DFT results

[r²SCAN] Y2CuSe(100) surface (space group Cmcm, orthorhombic), 3.9 Å thick film: surface formation energy = 1.23 J m-2
[GGA-PBEsol] Zr2Nb2C3 (space group C2/m), (001) surface, 10.7 Å film: surface formation energy = 2.47 J m-2